Simulation summary

Task: estimate the mTASK result for the (100) surface of β-PtO2 [Pnnm] (13.4 Å film).
Answer: work function 6.5 eV

Q: What does HISS give for the (010) facet of MoTa5 [Cmmm, #65] (13.8 Å film)?
A: The work function is 5.0 eV.

Task: estimate the DFT-PBEsol result for a (100) film of TiVAl2 (about 8 Å thick ({110} on the underlying tetragonal axes), with Ga for the outermost Al).
Answer: work function 4.2 eV

Task: estimate the r²SCAN+rVV10 result for As on the Sn site (As_Sn) in a sheet of SnNiTiS3 (1 in 6) (remark: doubtful).
Answer: work function 4.7 eV

Q: What does DFT-PBEsol give for the (11-20) facet of SnAuNiSb [P3m1, #156] (4.1 Å film)?
A: The work function is 4.3 eV.

Task: estimate the DFT-r2SCAN result for the (11-20) facet of ZrSc3 [P-6m2, #187] (8.1 Å film).
Answer: work function 3.2 eV

Task: estimate the SOGGA result for the (101) facet of Ta2ZrSi2 [P4/mbm, #127] (9.3 Å film).
Answer: work function 3.8 eV

Task: estimate the DFT-PBEsol result for the (110) facet of distrontium silicide [Pnma, #62] (8.6 Å film).
Answer: work function 2.5 eV